Computed values

| crystal | symmetry | case | theory | computed smallest direct gap [eV] |
|---|---|---|---|---|
| C$_{14}$H$_{16}$Cl$_2$N$_2$O$_6$ | #2 | (100) in-plane biaxial strain of -2.4% | rev-vdW-DF2 | 1.519 |